PBE predicts that HgNBr (P2₁/c) (at 4 GPa) has an electron effective mass of 0.28 m_e.
HSE06@PBE predicts that ordered AlP₀.₅As₀.₅ (P3m1) (under uniaxial strain of -2.4% in the [0001] direction) has a calculated bandgap of 2.31 eV.
PET-OMat-S (machine-learned potential) predicts that In2MnTiTe4 (I-42m) has a volume per atom of 31.7 Å3/atom.
PBEsol predicts that rock salt indium monoantimonide (under uniaxial strain of +1% in the [111] direction) (remark: doubtful: the k-mesh, or the interpolation on it, may be too coarse) has a density of states within about 0.2 eV of the Fermi energy of 0.614 states/eV per atom and a mean Fermi speed of 10.09 10⁵ m/s.
PBE predicts that ScGa₂AlN₄ (P3m1) (at 4 GPa) has a lowest optical phonon frequency at Γ (imaginary shown as negative) of 92.25 cm^-1 and an average ε_∞ of 5.880.
PBEsol predicts that CuIn₂Sn₂ (C2/c) (under uniaxial strain of -1.5% in the [010] direction) has a unit-cell parameter a of 6.231 Å, a length of lattice vector b of 11.62 Å, a c-axis lattice parameter of 6.233 Å, a density ρ of 7.810 g/cm³, a nearest-neighbor distance averaged over all atoms of 2.717 Å and a minimum first-shell coordination distance d_min of Sn of 2.711 Å.
SevenNet-l3i5 (machine-learned potential) gives Cs₄NbPtF₁₂ (P-3m1) a ΔE_f of -2.67 eV/atom.
PET-MAD-S 1.6 (machine-learned potential) predicts that ordered PbS₀.₅Se₀.₅ (R-3m) has a lowest optical phonon frequency at Γ (imaginary shown as negative) of 45.75 cm^-1.
PBE predicts that a nanosheet of copper dichloride (in-plane ε_xx = ε_yy = +2%) has a largest on-site spin moment of 0.489 μB.
PBE gives Cd₂HgF₆ (C2/c) (remark: doubtful: it includes the strain energy of another functional's geometry) a ΔE_f of -1.90 eV/atom.
PBE gives a sheet of WSTe (remark: doubtful) an EA of 4.44 eV.
PBEsol gives PdCd (P-6m2) a calculated bandgap of 0.00 eV.
PBE+rVV10L+U predicts that manganous sulfide (R-3m) (under uniaxial strain of -0.8% in the [0001] direction) has a magnetic moment of 0.00 μB per atom.
PBEsol predicts that TiMoN₂ (P-6) has a density ρ of 6.954 g/cm³, a nearest-neighbor distance averaged over all atoms of 2.005 Å, a unit-cell parameter a of 5.055 Å, a c-axis lattice parameter of 5.562 Å and a first-shell ⟨d⟩ at the Ti site of 2.069 Å.
PBE gives CoNi4Si10 (Immm) (+2% uniaxial strain along [001]) a volume per atom of 13.3 Å3/atom.
LDA predicts that dizirconium carbide (R-3m) has a density of states within about 0.2 eV of the Fermi energy of 0.495 states/eV per atom and a mean Fermi speed of 3.929 10⁵ m/s.